Calculated properties

K3NpPu3Te8 (space group R-3m) / r2SCAN+rVV10 / hole mass (in the ab plane) 2.7 m_e
BaYCoMnO5 (space group Cm) / r2SCAN+U / density 6.05 g/cm³
PrAgSn (space group P6_3mc) / r2SCAN / absorption of a small sphere in water (400 to 700 nm) 14 μm²/μm³ / absorption of a small sphere in water (700 to 1350 nm) 2.9 μm²/μm³
RbK2Ag3Bi2 (space group R-3m) / r2SCAN+rVV10 shifted to the HSE06 gap / refractive index at 589 nm (across c) 4.27 / refractive index at 589 nm (along c) 6.16
MoNi8 (space group I4/mmm) / r2SCAN / magnetisation 0.21 T / spin polarisation at Fermi level -53 %
AuScTe2 (space group Amm2) / r2SCAN+rVV10 / electrons per atom (filled shells, Au 5d) 9.6 / band centre from the Fermi level (filled shells, Au 5d) -4.65 eV / electrons per atom (filled shells, Sc 3d) 1.8 / band centre from the Fermi level (filled shells, Sc 3d) -2.23 eV / electrons per atom (filled shells, Te 5s) 1.8 / band centre from the Fermi level (filled shells, Te 5s) -11.49 eV
Ca2CuZn6 (space group P-3m1) / r2SCAN / absorption of a small sphere in water (400 to 700 nm) 18 μm²/μm³ / absorption of a small sphere in water (700 to 1350 nm) 2.4 μm²/μm³
Ag2O(SeO4) (space group Pnnm) / r2SCAN / electron density of states mass 6.8 m_e / effective density of conduction states at 300 K 4.4e+20 per cm³ / distance to the next conduction band of its spin 0.00 eV / hole mass 1.4 m_e / hole density of states mass 2.8 m_e / effective density of valence states at 300 K 1.2e+20 per cm³
La2Mn3FeSi4 (space group P-4m2) / r2SCAN / mean Bader basin volume (La) 21.0 Å³ / mean Bader basin volume (Mn) 13.9 Å³ / mean Bader basin volume (Fe) 14.7 Å³ / mean Bader basin volume (Si) 20.3 Å³
BaGaSn2 (space group P21/m) / r2SCAN / mean interband ε2 from 800 to 2500 nm 19
Te2Se (space group P6_3mc) / r2SCAN+rVV10 / mean electron mass 0.14 electron masses
LaCoRhGe2 (space group I-4m2) / r2SCAN / quadrupole coupling size (Co) 6.97 MHz / highest NQR line (Co) 1.48 MHz / field gradient Vzz (Rh) -1.38 ×10²¹ V/m² / field gradient's asymmetry (Rh) 0.08 / field gradient Vzz (Ge) 8.22 ×10²¹ V/m² / field gradient's asymmetry (Ge) 0.41